Ga for Ge in the film (site 11, with 5 Ti, 2 Ge and 1 Si as neighbours) at a contact of amorphous Ti0.50(Si,Ge)0.50 on Si0.5Ge0.5, sample 11; a tunnelling model on HSE06 with spin–orbit coupling; log10(ρc [Ω·cm²]) -9.05